PBE+D3 gives SbAl₂NP₂ (space group I4̄m2, no. 119) (remark: doubtful) a DOS within ~0.2 eV of EF of 0.233 states/eV per atom.
WC predicts that a sheet of WS2 (-2% biaxial strain in its plane) has an E_strain of 13.88 meV per atom and an average in-plane stress σ2D (+ tensile, − compressive) of -3.990 N/m.
r²SCAN predicts that HfZr2N3 (space group P-3m1) (+2.4% uniaxial strain along [11-20]) has an avg. transverse strain εT of -0.651 %.
DFT-LDA predicts that wurtzite AlN (space group P63mc) has a lowest q = 0 optical phonon frequency ν_opt (minus sign if imaginary) of 241.6 cm⁻¹ and a mean electronic dielectric constant ε∞ of 4.418. As measured, AlN (P63mc) has an electronic permittivity of 4.6.